{"formula": "CsTi₅Se₈", "sg": "C2/m", "case": "As_Se defect (site 3 of 4), 1 out of 16", "xc": "r²SCAN", "density of states N(E) averaged over approximately EF ± 0.4 eV [states/eV per atom]": 0.624}